Within DFT (r2SCAN), Ag2Ba in P6/mmm, No. 191 is found to have a total e–ph coupling constant of 0.21, a percentage of the electron-phonon coupling constant λ from the three lowest branches of 56 %, a SC transition temperature (Tc) of 0.00 K, a superconducting critical temperature T_c (anisotropic calculation) of 0.00 K, a renormalized Sommerfeld coefficient γ_0(1 + λ_ep) of 2.9 mJ/(K² mol of formula units) and a total density of states at E_F (spin up + spin down) of 0.34 per eV per atom.
IrCa2Si in R3m, No. 160 was studied in PBEsol with spin–orbit coupling, where its total e–ph coupling constant equals 0.60, its percentage of the electron-phonon coupling constant λ from the three lowest branches equals 67 %, its SC transition temperature (Tc) equals 1.6 K, its superconducting critical temperature T_c (anisotropic calculation) equals 2.5 K, its superconducting transition temperature from the McMillan formula equals 1.9 K and its Tc (Allen-Dynes) equals 2.0 K.
Within DFT (r2SCAN), CrB-type SrSi in Cmcm is found to have a total e–ph coupling constant of 0.18, a percentage of the electron-phonon coupling constant λ from the three lowest branches of 17 %, a SC transition temperature (Tc) of 0.00 K, a superconducting critical temperature T_c (anisotropic calculation) of 0.00 K, a renormalized Sommerfeld coefficient γ_0(1 + λ_ep) of 1.5 mJ/(K² mol of formula units) and a total density of states at E_F (spin up + spin down) of 0.28 per eV per atom.
Within DFT (r2SCAN), MgPdBi in F-43m is found to have a total e–ph coupling constant of 0.35, a percentage of the electron-phonon coupling constant λ from the three lowest branches of 53 %, a SC transition temperature (Tc) of 0.00 K, a superconducting critical temperature T_c (anisotropic calculation) of 0.00 K, a renormalized Sommerfeld coefficient γ_0(1 + λ_ep) of 3.5 mJ/(K² mol of formula units) and a total density of states at E_F (spin up + spin down) of 0.37 per eV per atom.
Within DFT (r2SCAN), Pt2Mo-type Ni2V in Immm, No. 71 is found to have a total e–ph coupling constant of 0.38, a percentage of the electron-phonon coupling constant λ from the three lowest branches of 44 %, a SC transition temperature (Tc) of 0.26 K, a superconducting critical temperature T_c (anisotropic calculation) of 0.67 K, a superconducting transition temperature from the McMillan formula of 0.30 K and a Tc (Allen-Dynes) of 0.31 K.
Within PBEsol with spin–orbit coupling, Ga5PtSc3 in P-62m, No. 189 is found to have a total e–ph coupling constant of 0.16, a percentage of the electron-phonon coupling constant λ from the three lowest branches of 15 %, a SC transition temperature (Tc) of 0.00 K, a superconducting critical temperature T_c (anisotropic calculation) of 0.00 K, a renormalized Sommerfeld coefficient γ_0(1 + λ_ep) of 6.1 mJ/(K² mol of formula units) and a total density of states at E_F (spin up + spin down) of 0.25 per eV per atom.
RhScSb in F-43m, No. 216 was studied in PBEsol with spin–orbit coupling, where its total e–ph coupling constant equals 0.43, its percentage of the electron-phonon coupling constant λ from the three lowest branches equals 35 %, its SC transition temperature (Tc) equals 0.52 K, its superconducting critical temperature T_c (anisotropic calculation) equals 0.54 K, its superconducting transition temperature from the McMillan formula equals 0.60 K and its Tc (Allen-Dynes) equals 0.61 K.
AlGd in Pbcm, No. 57 was studied in DFT (PBEsol), where its minority-spin electron-phonon coupling constant λ equals 0.52 and its transport EPC parameter in the minority spin channel equals 0.51.
Within PBEsol with spin–orbit coupling, Rh2Sb in Pnma, No. 62 is found to have a total e–ph coupling constant of 0.34, a percentage of the electron-phonon coupling constant λ from the three lowest branches of 19 %, a SC transition temperature (Tc) of 0.00 K, a superconducting critical temperature T_c (anisotropic calculation) of 0.00 K, a renormalized Sommerfeld coefficient γ_0(1 + λ_ep) of 5.9 mJ/(K² mol of formula units) and a total density of states at E_F (spin up + spin down) of 0.62 per eV per atom.
Within PBEsol with spin–orbit coupling, AuMg2Sr in Cmcm, No. 63 is found to have a total e–ph coupling constant of 0.29, a percentage of the electron-phonon coupling constant λ from the three lowest branches of 22 %, a SC transition temperature (Tc) of 0.00 K, a superconducting critical temperature T_c (anisotropic calculation) of 0.00 K, a renormalized Sommerfeld coefficient γ_0(1 + λ_ep) of 7.0 mJ/(K² mol of formula units) and a total density of states at E_F (spin up + spin down) of 0.57 per eV per atom.
AgSe2 in Pnnm, No. 58 was studied in DFT (r2SCAN), where its total e–ph coupling constant equals 0.55, its percentage of the electron-phonon coupling constant λ from the three lowest branches equals 32 %, its SC transition temperature (Tc) equals 1.1 K, its superconducting critical temperature T_c (anisotropic calculation) equals 1.2 K, its superconducting transition temperature from the McMillan formula equals 1.2 K and its Tc (Allen-Dynes) equals 1.2 K.
Fe2P-type Pd2Ge was studied in DFT (r2SCAN), where its total e–ph coupling constant equals 0.31, its percentage of the electron-phonon coupling constant λ from the three lowest branches equals 40 %, its SC transition temperature (Tc) equals 0.00 K, its superconducting critical temperature T_c (anisotropic calculation) equals 0.00 K, its renormalized Sommerfeld coefficient γ_0(1 + λ_ep) equals 1.9 mJ/(K² mol of formula units) and its total density of states at E_F (spin up + spin down) equals 0.21 per eV per atom.